{"formula": "Ti3Si", "sg": "I4/mmm", "xc": "WC", "formation energy [eV per atom]": -0.5}
{"formula": "PtCuAl2", "sg": "I-4m2", "xc": "SevenNet-l3i5 (machine-learned potential)", "formation energy [eV per atom]": -0.6}
{"formula": "TaNbMoP3", "sg": "Cm", "xc": "GGA-PBEsol", "formation energy [eV per atom]": -1.0}
{"formula": "Ru3InSi2", "sg": "P4/mmm", "xc": "r²SCAN", "formation energy [eV per atom]": -0.5}
{"formula": "NaAgSe", "sg": "P6_3/mmc", "xc": "r²SCAN", "formation energy [eV per atom]": -0.7}
{"formula": "RaNiBr6", "sg": "R-3m", "xc": "r²SCAN", "formation energy [eV per atom]": -1.2}
{"formula": "CrAgTe4", "sg": "P2/m", "xc": "optPBE-vdW", "remark": "not the ground state", "formation energy [eV per atom]": -0.1}
{"formula": "Ni7Cu", "sg": "Fm-3m", "xc": "HSE", "formation energy [eV per atom]": 0.0}